DFT results

HSE06 hybrid DFT gives a N interstitial in wurtzite OZn in P63mc, hexagonal (charge +2, spin 1/2, about Cs symmetry, nucleus: Zn with 3 O at 1.92 to 1.93 Å, 2.92 Å from the atom with the most spin, mean of 2 alike) (remark: this charge is never the stable one; the isotropic part lacks core polarization) an isotropic ⁶⁷Zn hyperfine coupling a of 3.94 MHz and an axial ⁶⁷Zn hyperfine coupling b (A∥ = a + 2b) of 0.56 MHz.
DD-PBE0 on HSE06 geometries gives a vanadium substitutional on Ga in GaInO4Zn in P2/m, monoclinic (Ga and Zn ordered in rows, charge +1, spin 1/2, about Cs symmetry, nucleus: Zn with 4 O at 1.96 to 2.02 Å, 3.25 Å from the atom with the most spin, mean of 2 alike) (remark: the isotropic part lacks core polarization) an isotropic ⁶⁷Zn hyperfine coupling a of 5.66 MHz and an axial ⁶⁷Zn hyperfine coupling b (A∥ = a + 2b) of 0.25 MHz.